{"formula": "CsRbZn2SbP", "sg": "P-3m1", "case": "2 + 2 superlattice", "xc": "SCAN+rVV10", "remark": "doubtful: it includes the strain energy of another functional's geometry", "formation energy [eV/atom]": -0.41}
{"formula": "Ni2PtCoIr4", "sg": "P-4m2, #115", "case": "m/n superlattice, m = 1, n = 1", "xc": "DFT-PBEsol", "formation energy [eV/atom]": 0.01}
{"formula": "Ga3InP2As2", "sg": "P-4m2, #115", "xc": "DFT-HSE06", "remark": "doubtful: it includes the strain energy of another functional's geometry", "formation energy [eV/atom]": -0.43}
{"formula": "Y3PAs2", "sg": "I4/mmm, #139", "xc": "TPSS", "remark": "doubtful: it includes the strain energy of another functional's geometry", "formation energy [eV/atom]": -1.69}